Computed values

A neutral missing Ga atom (next to 3 As and 1 Sb) in monoclinic Ga₄PAs₂Sb (Pm) (supercell size: 32 atoms, reference: pure elements) was studied in HSE06 hybrid DFT (remark: doubtful: it includes the strain energy of another functional's geometry), where its E_f equals 3.06 eV. Within OFR2, neutral B in an interstitial position in tetragonal Hf₂AgCu (P4mm) (supercell size: 32 atoms, reference: pure elements) (remark: doubtful: it includes the strain energy of another functional's geometry) is found to have an E_f of 0.37 eV. Within HSE06 hybrid DFT, a neutral missing Hf atom (site 2 of 2) in rhombohedral Hf₂CSn (R3m) (supercell size: 28 atoms, reference: pure elements) (remark: doubtful: it includes the strain energy of another functional's geometry) is found to have an E_f of 4.25 eV. Within HSE06 hybrid DFT, neutral As on the Ti site in orthorhombic ZrTiAs₂Te₂ (Imm2) (supercell size: 30 atoms, reference: pure elements) (remark: doubtful: it includes the strain energy of another functional's geometry) is found to have an E_f of 4.35 eV. Within SevenNet-0 (machine-learned potential), a neutral missing Ca atom (next to 6 Ca and 9 Ga) in monoclinic Ca₃Ga₅ (P2₁/m) (supercell size: 32 atoms, chemical potential limit: Ga-rich) is found to have an E_f of 0.38 eV. A neutral missing Te atom (site 3 of 4) in trigonal Hf₃SSeTe₄ (P3m1) (supercell size: 36 atoms, reference: pure elements) was studied in PET-OMat-S (machine-learned potential) (remark: doubtful: it includes the strain energy of another functional's geometry), where its E_f equals 2.69 eV. Within r2SCAN meta-GGA, a neutral N vacancy in Al8NP7 (P-4m2) (64-atom cell, from the pure elements) is found to have an E_f of 4.93 eV. Within HSE06 hybrid DFT, a neutral Pd vacancy (next to 6 Nb and 6 Pd) in Nb4Pd5 (I4/mmm) (27-atom cell, Nb-rich) (remark: doubtful: it includes the strain energy of another functional's geometry) is found to have an E_f of 1.61 eV.